Relaxed structures from a DFT study of a free-standing 2.23 nm thick (100) film of TaC (Fm-3m); 10 atomic layers

They can include metastable forms, forms that only their symmetry keeps from distorting, and reference structures, such as a clean host or a free molecule. Many lattices were held, and may come from another functional.

A film (10 C and 10 Ta atoms), relaxed in PBEsol:
20
Lattice="3.1587 0 0 0 3.1587 0 0 0 35.1" pbc="T T F"
C 0 0 7.527
Ta 1.579 1.579 7.717
C 1.579 1.579 9.772
Ta 0 0 9.853
C 0 0 12.04
Ta 1.579 1.579 11.988
Ta 0 0 14.242
C 1.579 1.579 14.22
C 0 0 16.429
Ta 1.579 1.579 16.468
Ta 0 0 18.632
C 1.579 1.579 18.671
C 0 0 20.88
Ta 1.579 1.579 20.858
Ta 0 0 23.112
C 1.579 1.579 23.06
Ta 1.579 1.579 25.247
C 0 0 25.328
Ta 0 0 27.383
C 1.579 1.579 27.573

A film (10 C and 10 Ta atoms), relaxed in r2SCAN:
20
Lattice="3.1587 0 0 0 3.1587 0 0 0 35.1" pbc="T T F"
C 0 0 7.446
Ta 1.579 1.579 7.643
C 1.579 1.579 9.703
Ta 0 0 9.801
Ta 1.579 1.579 11.936
C 0 0 12.002
Ta 0 0 14.216
C 1.579 1.579 14.196
C 0 0 16.418
Ta 1.579 1.579 16.466
Ta 0 0 18.634
C 1.579 1.579 18.682
C 0 0 20.904
Ta 1.579 1.579 20.884
C 1.579 1.579 23.098
Ta 0 0 23.164
Ta 1.579 1.579 25.299
C 0 0 25.397
Ta 0 0 27.457
C 1.579 1.579 27.654
